Computed values

Calculations on Y₄SiPTe₂ in P2/m, no. 10 with r²SCAN yield a mean bond length at the Te site for 6-fold coordination of 3.141 Å.